[r²SCAN] TiAgIn₂ (P4/mmm, no. 123): log-log slope of magnetic moment versus volume = 12.1, bulk modulus of elasticity = 90.3 GPa